{"formula": "AuMg3Zn2", "sg": "Amm2, #38", "xc": "r2SCAN", "average DOS within approximately ±0.2 eV of the Fermi level [states/eV per atom]": 0.221}
{"formula": "Sr2PtAuZn2Si4", "sg": "C222, #21", "xc": "r2SCAN+rVV10+SOC", "average DOS within approximately ±0.4 eV of the Fermi level [states/eV per atom]": 0.264}